Computed values

According to PBEsol, CuAu-ordered Al0.5Ga0.5N (periodic 1/1 multilayer) has an orientationally averaged effective hole mass (harmonic average) of 0.508 mₑ.